Calculated properties

Task: estimate the LAK on r²SCAN geometries result for a Ga atom (bonded to 4 O; 3.19 Å from the defect) at interstitial H (charge -1; as a hydroxyl; nearest metals Zn at 2.5 Å, Zn at 2.5 Å, Zn at 2.5 Å, Ga at 3.2 Å and Ga at 3.2 Å) in amorphous indium gallium zinc oxide with an atomic ratio of In:Ga:Zn = 1:2:1 (remark: such values missed their lab check; a learned potential made the glass; metals trap two of the electrons, and in HSE06 such forms are almost never as stable as charge +1; includes a lasting rearrangement of the glass).
Answer: quadrupole coupling C_Q of ⁷¹Ga 10.4 MHz

Q: What does GGA-PBEsol give for rock-salt AgF (Fm-3m) (r2SCAN structure) (remark: it has a gap, or nearly one, in some functional, so may be no metal; the lattice has imaginary phonons at 295 K in one or more functionals)?
A: The product ρλ of resistivity and mean free path (constant mean free path) is 61.7 ×10⁻¹⁶ Ω m².

Q: What does r²SCAN give for the Mo interstitial (Moᵢ) in alpha-Al₂O₃ (charge 0) (remark: such values missed their lab check, which had only other elements)?
A: The initial-state Al 2p binding-energy shift from the perfect crystal (mean over 2 atoms 2.2 Å from the defect's centre) is -0.30 eV, the initial-state Al 2p binding-energy shift from the perfect crystal (mean over 6 atoms 2.8 Å from the defect's centre) is -0.04 eV and the initial-state Al 2p binding-energy shift from the perfect crystal (mean over 2 atoms 4.7 Å from the defect's centre) is 0.35 eV.

Q: What does DD-PBE0 on HSE06 geometries give for the Cu-N pair (CuZn–NO) in wurtzite ZnO (P6₃mc) (charge +2, spin 1, about Cs symmetry, nucleus: Cu with 2 O at 1.85 Å and 1 N at 1.87 Å, part of the defect, 1.87 Å from the atom with the most spin)?
A: The net spin on the atom (in its Voronoi cell) is 0.541 electrons.

Task: estimate the transition-state theory on optB88-vdW//r²SCAN+rVV10 result for bis(tert-butylimido)bis(dimethylamido)molybdenum adsorbed on clean (110) facet of W (1.48 nm² cell) (remark: not checked against measurements).
Answer: Arrhenius activation energy of molecular desorption (250 °C) 4.81 eV, log10 of the rate constant of molecular desorption in s⁻¹ (150 °C) -32.8, log10 of the rate constant of molecular desorption in s⁻¹ (250 °C) -21.8, log10 of the rate constant of molecular desorption in s⁻¹ (350 °C) -14.4 and log10 of the rate constant of molecular desorption in s⁻¹ (450 °C) -9.1

Task: estimate the r²SCAN result for (001) cleavage of Ga₂O₃ (C2/m) (β-gallia-type structure, axes b < c < a, β = 104°, cut between atomic planes 0.71 Å apart, with O outermost on both sides) (remark: on a k-mesh that may miss the band edges).
Answer: computed band gap (rigidly separated, far apart) 0.28 eV

Q: What does r²SCAN on r²SCAN+rVV10 geometries give for a surface O atom (bonded to H and Si, and to Sn of the adsorbate; 0.1 Å above the adsorbate-free surface's top heavy atom) beside intact adsorbed Sn(OMe)4 on OH-terminated α-cristobalite SiO₂(101) bearing 4.9 single Si–OH groups per square nanometer (coverage 0.61 per nm²)?
A: The Bader charge of O (ground state) is -1.45 e and the Bader charge of O (with the core hole, counting its charge) is -0.87 e.

Q: What does transition-state theory on HSE06-D3(BJ)//r²SCAN+rVV10 give for the reaction OH* + BuNH2 → C4H10N* + H2O (BuNH2 = butylamine) on amorphous HfO₂ surface bearing 6.7 OH groups per nm² (1.19 nm² cell, gas at 10 Pa) (remark: not checked against measurements; one patch of a glass that a learned potential made)?
A: The Arrhenius activation energy of desorption of the gaseous product (250 °C) is 0.79 eV and the log10 of the rate constant of desorption of the gaseous product in s⁻¹ (250 °C) is 9.1.

Task: estimate the LAK ΔSCF on r²SCAN geometries result for an O atom (neighbours In at 2.08 Å (which has 5 O), In at 2.17 Å (5 O), In at 2.31 Å (6 O), In at 2.42 Å (6 O); 2.47 Å from the defect) at an O vacancy (charge +2; the missing O was bonded to 4 In; nearest metals In at 2.3 Å, In at 2.4 Å, In at 2.4 Å, In at 2.8 Å and In at 3.4 Å) in amorphous indium gallium zinc oxide with an atomic ratio of In:Ga:Zn = 10:1:1 (remark: not checked against measurements; a learned potential made the glass; without the cell's charged background, about 0.2 eV higher per unit of positive charge).
Answer: core-level O 1s binding-energy shift (relative to its element's mean in the defect-free film) -0.05 eV

Task: estimate the r²SCAN result for an O atom (bonded to 2 In and 1 Ga; 3.32 Å from the defect) at an O vacancy holding one H (charge -1; as H on metal; the missing O was bonded to 3 In; nearest metals In at 2.0 Å, In at 2.2 Å, In at 2.3 Å, Ga at 3.2 Å and Zn at 3.6 Å) in a-InGaZnO₄ at a low density of 4.75 g/cm³ (remark: such values missed their lab check; a learned potential made the glass; it may ionize in a larger cell; metals trap two of the electrons, and in HSE06 such forms are almost never as stable as charge +1).
Answer: quadrupole coupling C_Q of ¹⁷O 5.57 MHz and field-gradient asymmetry η 0.52

Task: estimate the r²SCAN ΔSCF result for the metal atom (of those within 4 Å) whose 1s level changes most at an O vacancy (charge +2) in amorphous indium gallium zinc oxide with an atomic ratio of In:Ga:Zn = 2:1:1 (remark: not checked against measurements; a learned potential made the glass; some sites include a lasting rearrangement of the glass).
Answer: scatter (1σ) of the core-level Ga 2p binding-energy shift (over 4 sites where that is Ga) 0.50 eV and scatter (1σ) of the core-level In 3d binding-energy shift (over 13 sites where that is In) 0.41 eV

Q: What does ωB97M-V//ωB97X-D3(BJ) give for gaseous SiH3Cl (name: chlorosilane) (remark: the ion is at best metastable)?
A: The adiabatic electron affinity is -0.35 eV.

Task: estimate the DD-r²SCAN result for the vacancy-F pair (V(Ga)–Fᵢ) in wurtzite GaN (in its lowest form at each charge) (remark: not checked against measurements).
Answer: transition level above valence band (-1/-2) 2.31 eV, pressure coefficient of the transition level's height above the valence band (-1/-2) 6 meV/GPa and pressure coefficient of the transition level's depth below the conduction band (-1/-2) 32 meV/GPa

Q: What does transition-state theory with Eckart tunneling on PBE0-D3(BJ)//ωB97X-D3(BJ) give for the gas-phase formation of Nb(CH₃O)₄(SiH₃) and SiH₃OCH₃ from Nb(CH₃O)₅ and Si₂H₆ by silylation (remark: not checked against measurements)?
A: The log10 of the rate constant in cm³ molecule⁻¹ s⁻¹ (100 °C, high-pressure limit) is -26.6, the log10 of the rate constant in cm³ molecule⁻¹ s⁻¹ (200 °C, high-pressure limit) is -24.3, the log10 of the rate constant in cm³ molecule⁻¹ s⁻¹ (300 °C, high-pressure limit) is -22.8 and the log10 of the rate constant in cm³ molecule⁻¹ s⁻¹ (400 °C, high-pressure limit) is -21.7.

Q: What does ωB97M-V//ωB97X-D3(BJ) give for gaseous Sc(MeCp) (name: (methylcyclopentadienyl)scandium)?
A: The ground-state spin multiplicity is 3.

Q: What does rev-vdW-DF2 give for the reaction Ir(C2H4)2Cp(g) + Al(CH3)3(g) → IrAl(s) + CpH(g) + 2 C2H4(g) + 2/3 C2H2(g) + 5/3 CH4(g) (remark: this method missed its lab check, putting depositions too far uphill)?
A: The electronic reaction energy is -0.94 eV, the reaction free energy with each gas at 1 bar (200 °C) is -3.10 eV, the reaction free energy with each gas at 1 bar (300 °C) is -3.52 eV and the reaction free energy with each gas at 1 bar (400 °C) is -3.93 eV.

Task: estimate the optB88-vdW//rev-vdW-DF2 result for HCOO* → CO₂* + H* on Ru(101̄1) (remark: the same calculation in rev-vdW-DF2 missed its lab check).
Answer: activation barrier from the adsorbed reactant 0.72 eV

Q: What does CCSD(T)//ωB97X-D3(BJ) give for OH⁻ formation from gaseous RhF(OH) by electron-induced ion-pair dissociation, leaving RhF⁺ (remark: not checked against measurements)?
A: The thermochemical threshold energy at 0 K is 10.83 eV.

Task: estimate the HSE result for non-defect O atom near the interface of a-InGaZn₄O₇ with an a-HfO₂ overlayer (3.1 Å into the amorphous HfO2 from interface 2, total charge +1, reaction: O-H → H on another O, sought towards the channel's middle) (remark: one path at one site in one model; not checked against measurements).
Answer: forward barrier 0.42 eV

Q: What does PBEsol on HSE06 geometries give for substitutional Fe on the Si site (FeSi) in beta-Si₃N₄ (charge -1, spin 5/2, about Cs symmetry, nucleus: Si with 4 N at 1.69 to 1.75 Å, 3.11 Å from the atom with the most spin, mean of 2 alike) (remark: the isotropic part lacks core polarization)?
A: The isotropic ²⁹Si hyperfine coupling a is -3.09 MHz and the axial ²⁹Si hyperfine coupling b (A∥ = a + 2b) is -0.51 MHz.

Task: estimate the r²SCAN result for the Al termination of θ-CuAl₂(001) at an adsorbate coverage of one N atom per simulation cell (144 Å² surface cell).
Answer: mean Al-N bond length between added atoms and the substrate 1.84 Å

Task: estimate the r²SCAN result for the 12 O atoms (those within 4 Å of the defect) at an O vacancy (charge +2; the missing O was bonded to 4 Ga; nearest metals Ga at 2.1 Å, Ga at 2.1 Å, Ga at 2.1 Å, Ga at 2.2 Å and Ga at 3.3 Å) in amorphous In-Ga oxide (In:Ga = 1:2) (remark: not checked against measurements; a learned potential made the glass; without the cell's charged background, about 0.2 eV higher per unit of positive charge).
Answer: mean initial-state O 1s binding-energy shift (relative to the same atoms without the defect) 0.27 eV

Task: estimate the r²SCAN+rVV10//rev-vdW-DF2 result for CH₃C(C)CH(ads) on nitrogen-terminated ε-TaN(101̄1) (remark: the same calculation in rev-vdW-DF2 missed its lab check).
Answer: formation energy (against CH4(g) and H2(g)) 3.58 eV

Task: estimate the B2GP-PLYP-D3(BJ)//ωB97X-D3(BJ) result for the gas-phase dissociative electron attachment e⁻ + HfCl3(dmp) → HfCl2(dmp)⁻ + Cl (dmp: 3-dimethylaminopropyl) (remark: not checked against measurements).
Answer: thermochemical threshold energy at 0 K 4.84 eV